First-principles data

[ωB97M-V/SMD//B3LYP-D4] first transition state in the aqueous cleavage of the Sn-N bond of Sn(OH)3-NHSn(OH)3 (a cluster model of the oxidised surface of a nitride of Sn) by F⁻, 3 further explicit waters, etchant at 1 mol/L, a path on which the metal first binds the new group; at this point: Sn-F forms: WBI(Sn–N_leaving) = 0.47, IAO partial charge of the central Sn = 1.92 e, q_IAO(leaving N) = -0.95 e, Wiberg bond index of the forming Sn–F bond = 0.10
[binary-encounter-Bethe (BEB) theory on Hartree-Fock orbitals with an ωB97M-V threshold] gaseous ScMe2, name: dimethylscandium (remark: not checked against measurements; Hartree-Fock's electronic state may differ from DFT's): total electron ionization cross section at 50 eV = 10.7 Å², total electron ionization cross section at 70 eV = 10.9 Å², total electron ionization cross section at 100 eV = 10.4 Å², total electron ionization cross section at 200 eV = 7.97 Å², total electron ionization cross section at 500 eV = 4.58 Å², total electron ionization cross section at 1000 eV = 2.76 Å²
[transition-state theory on r2SCAN+rVV10] clean Mo(110) surface, reaction SiH2(NEt2)2 → C8H21N2Si* + H* (by C-H scission; SiH2(NEt2)2 = bis(diethylamino)silane) at a full inhibitor layer of butanethiol (bound by BuSH → C4H9S* + ½ H2; 5.9 per nm²), less one molecule per cell,, 1.54 nm² cell, gas at 10 Pa (remark: not checked against measurements; an unconfirmed saddle; with estimated vibrations): Arrhenius parameter Ea for the rate constant from the adsorbed state at 250 °C = 1.35 eV, log10 of the attempt frequency for reaction from the adsorbed state in s⁻¹ at 250 °C = 11.7, common logarithm of the forward reaction rate coefficient (per second, from the adsorbed state) at 250 °C = -1.3, common logarithm of the rate coefficient for the reverse process (per second) at 250 °C = 3.4, base-10 logarithm of the reactive sticking coefficient, 250 °C = -16.8
[LAK on r2SCAN geometries] amorphous Ga-Zn oxide (Ga:Zn = 2:1), Ga atom (neighbours O at 1.82, 1.83 and 1.87 Å; H at 1.71 Å; nearest metal Ga at 2.82 Å; 1.68 Å from the defect) at an O vacancy holding one H (charge 0; as H on metal; the missing O was bonded to 3 Ga; nearest metals Ga at 1.7 Å, Ga at 1.9 Å, Ga at 2.2 Å, Zn at 3.1 Å and Ga at 3.1 Å) (remark: not checked against measurements; a learned potential made the glass; the isotropic part lacks core polarization; this form is never the stable one in HSE06): Fermi contact term of the ⁶⁹Ga nucleus = 31.0 MHz, smallest-magnitude principal component of the ⁶⁹Ga HFC tensor = 11.0 MHz, intermediate-magnitude ⁶⁹Ga A-tensor principal component = 15.0 MHz, ⁶⁹Ga hyperfine coupling Azz (largest-magnitude principal value) = 67.0 MHz
[PBE0-D3(BJ)] gas-phase reaction MnCp(CO)2(N2) → MnCp(CO)2 + N2: d(Mn-N) to the leaving ligand in the reactant = 1.845 Å, total Wiberg-Mayer bond index to the leaving ligand = 0.59, relaxed force constant (1/compliance constant) of the scissile bond = 226 N/m, q_Bader(LG), reactant (LG = leaving group) = -0.22 e, electronic dissociation energy to frozen fragments = 142 kJ/mol
[ωB97X-D3(BJ)] gaseous HfF3(NH3)⁻, singlet, anion of: amminetrifluorohafnium: Hirshfeld charge q(Hf) = 0.00 e, lowest F Hirshfeld atomic charge = -0.37 e, most positive fluorine Hirshfeld atomic charge = -0.35 e, ammine ligand charge (Hirshfeld) = 0.08 e
[DD-PBE0 on HSE06 geometries] quartz (SiO2) in P3_221, #154, V(Si)–H(i) center, charge 0, spin 1/2, about C1 symmetry, nucleus: Si with 4 O at 1.59 to 1.71 Å, 2.46 Å from the atom with the most spin: spin-up minus spin-down electron count in the atom's Voronoi cell = 0.003 electrons
[PBEsol ΔSCF on r2SCAN+rVV10 geometries] OH/H-terminated Si(100)-(2×1) (one of each per dimer, all OH on the same side of the dimer row), surface Si atom (bonded to O and 2 Si, and to O of the adsorbate; 1.4 Å below the adsorbate-free surface's top heavy atom) beside reacted HCOOH (inserted into a surface Si-Si bond), coverage 0.85 per nm² (remark: other products may be lower): Si 2p3/2 core-level binding energy (CLBE, from the surface's pre-adsorption vacuum level, aligned to one measured peak) = 105.20 eV, Si 2p3/2 CLS relative to the substrate component = 1.49 eV
[HISS] missing O atom with F added, near the boundary of amorphous HfO2 on amorphous InGaZn4O7, 2.7 Å into the amorphous InGaZn4O7 from interface 1 (remark: one site in one model; not checked against measurements): E_bind of F (isolated-atom reference, positive = stable against loss of the atom), same charge +1 with and without the atom = 5.96 eV
[r2SCAN+rVV10] clean Pt(111) surface, reaction [C2H4O]H* + MoO2Cl2 → [C2H4O]MoO2Cl* + HCl at a full inhibitor layer of ethanol (bound by EtOH → C2H5O* + ½ H2; 4.2 per nm²), 1.67 nm² cell (remark: not checked against measurements; the reference layer relaxed to a lower form; the separated products may be too high): reaction energy from the separated reactants to the separated products = -0.37 eV
[r2SCAN+rVV10] hydrogenated amorphous silicon, with 10% H (modelled as H12Si108), reaction Si-H + HF → Si-F + H2 of one molecule with one Si-H bond, at one 1.5 Å bond picked as typical, with the attacked Si bonded to H at 1.50, Si at 2.35, Si at 2.36 and Si at 2.36 Å, and the leaving H to 1 Si, in the product (remark: a learned potential made the glass): net atomic charge on the attacked Si (Bader) = 0.70 e, atoms-in-molecules (AIM) net charge of the molecule's fluorine = -0.90 e
[r2SCAN-D4//ωB97X-D3(BJ)] gaseous GeF4(thf), name: tetrafluoro(tetrahydrofuran)germanium (remark: not checked against measurements): vertical ionization energy = 10.78 eV, first adiabatic ionization energy (cation fragmented but still loosely held together) = 9.37 eV, adiabatic electron affinity (optimised anion fragmented but still loosely held together) = 1.28 eV, vertical detachment energy of the anion (weakly bound fragments) = 3.80 eV